r2SCAN + SOC gives In2AlAs3 in I-4m2, no. 119 (remark: The undoped crystal's own electrons and holes change the coefficient by 10 μV/K or more up to 10¹⁸ per cm³ at 900 K, and the second set's often at heavier doping and lower temperature too. Those values hang on the gap, and on giving electrons and holes the same relaxation time. r2SCAN usually makes a gap too narrow. HSE06 gives these bands a gap of 1.03 eV) an intrinsic S at 600 K of -483 uV/K and an intrinsic S at 900 K of -315 uV/K.

DFT (r2SCAN) predicts that zeta-niobium pentoxide has an average self-force constant of Nb of 496 N/m and an average self-force constant of O of 226 N/m.

DFT (r2SCAN) gives SrCuAs in P6_3/mmc, no. 194 a highest polar LO phonon frequency of 215 1/cm.

r2SCAN+rVV10 gives ordered Sr0.5Ca0.5SnTe2 in P2/m, no. 10 a 1D u_rms(Sr) at 298 K of 0.109 Å, a 1D u_rms(Ca) at 298 K of 0.117 Å, a 1D u_rms(Sn) at 298 K of 0.137 Å and a 1D u_rms(Te) at 298 K of 0.108 Å.

DFT (r2SCAN) gives ordered Ba0.5Sr0.5Si2O2N2 in P1, no. 1 a cell volume per atom of 13.4 Å^3/atom.

DFT (r2SCAN) predicts that FeCo6Ga5 in Cmmm has a r.m.s. amplitude of vibration of iron parallel to the a axis at 298 K of 0.064 Å, a √⟨u_b²⟩ of Fe at 298 K of 0.064 Å, an rms displacement of Fe along c at 298 K of 0.062 Å, a r.m.s. amplitude of vibration of cobalt parallel to the a axis at 298 K of 0.068 Å, a √⟨u_b²⟩ of Co at 298 K of 0.069 Å and an rms displacement of Co along c at 298 K of 0.066 Å.

HSE06 + SOC gives CB electrons in layered antiperovskite Li7O2Br3 a largest ratio of power factor to scattering time at 300 K with a thermopower of at least 100 μV/K in magnitude of 2.7 ×10¹⁰ W/(m K² s) and a largest ratio of power factor to scattering time at 600 K with a thermopower of at least 100 μV/K in magnitude of 9.0 ×10¹⁰ W/(m K² s).

r2SCAN + SOC gives holes in the valence band of triclinic strontium pyrovanadate (remark: The holes are so heavy that they may hop rather than move in bands, which the calculation assumes) a thermopower at 300 K for a doping level of 1e+18 cm⁻³ of 761 uV/K, a thermopower at 300 K for a doping level of 1e+19 cm⁻³ of 562 uV/K, a thermopower at 300 K for a doping level of 1e+20 cm⁻³ of 365 uV/K and a thermopower at 300 K for a doping level of 1e+21 cm⁻³ of 177 uV/K.

DFT (r2SCAN) predicts that Sr5Ta4O15 in P-3c1 has a 1D u_rms(Sr) at 0 K of 0.041 Å, a 1D u_rms(Ta) at 0 K of 0.026 Å and a 1D u_rms(O) at 0 K of 0.058 Å.

HSE06 + SOC predicts that holes in the valence band of Sr2Al2SiO7 in P2_1, no. 4 (remark: The holes are so heavy that they may hop rather than move in bands, which the calculation assumes) has a thermopower at 600 K for a doping level of 1e+18 cm⁻³ of 781 uV/K, a thermopower at 600 K for a doping level of 1e+19 cm⁻³ of 582 uV/K, a thermopower at 600 K for a doping level of 1e+20 cm⁻³ of 384 uV/K and a thermopower at 600 K for a doping level of 1e+21 cm⁻³ of 186 uV/K.

DFT (r2SCAN) gives Sr2MgH6 in P-3m1, no. 164 a formation energy relative to the convex hull of 5 meV atom⁻¹, an E_coh per atom of 2.69 eV/atom and a density of 3.15 g/cm^3.

r2SCAN+U and HSE06 predicts that BaCaVO(PO4)2 in P21/c has a highest polar LO phonon frequency of 1195 1/cm.